Computed values

MnSc2Mg2S6 (110) surface in C2/m, 5.2 Å film; PBEsol; conduction band minimum below the vacuum level 4.05 eV
ZnCu2SiSSe3 (010) surface in Cm, 15.4 Å film; HSE06; conduction band minimum below the vacuum level 3.92 eV